Simulation summary

compound & space group & system & theory & remark & result & measured \\
\hline
monoclinic CuInW$_{2}$O$_{8}$ & C2/c & ε$_{biax}$ = +1.2% in the (100) plane & PET-OMAD-S (machine-learned potential) & - & energy relative to the unstrained cell 2.038 meV/atom; mean in-plane stress, positive in tension 2.317 GPa & - \\
TaAl & P-6m2 & - & DFT-PBE & - & computed band gap 0.00 eV & TaAl (phase not stated): band gap = 0 eV (metallic, no gap) \\
ZrAs & Fm-3m & +1.5% biaxial strain in the (001) plane, other dimensions held & DFT-PBE & - & mean distance to the nearest neighbour 2.731 Å; shortest distance from Zr to its first shell of neighbours 2.731 Å; longest distance from Zr to its first shell of neighbours 2.772 Å & - \\
Al2CS & R3m & -0.5% uniaxial strain along [1-100] & DFT-PBE & without LO-TO splitting & top optical phonon 719 cm-1 & - \\
trigonal CaLa$_{2}$Hf & P-3m1 & - & optB88-vdW & - & energy of formation 0.20 eV/atom & - \\
GeSnSTe & P4/mmm & - & DFT-r2SCAN & - & volume 26.4 Å³/atom & - \\
trigonal Cd$_{2}$ZnS$_{2}$Se & P3m1 & - & DFT (LDA) & - & lowest optical phonon at the zone centre (negative if imaginary) 31.95 cm⁻¹ & - \\
trigonal MgCdZnO$_{3}$ & P3m1 & - & PBE+D3(BJ) & - & computed band gap 0.96 eV & - \\